Computed values

gaseous POF, name: fluorooxophosphorus; ωB97M-V//ωB97X-D3(BJ) (remark: not checked against measurements); first vertical ionization energy 12.10 eV; adiabatic IE 11.93 eV; vertical first electron affinity 0.41 eV; EA_ad 0.68 eV; vertical detachment energy (VDE) of the anion 0.92 eV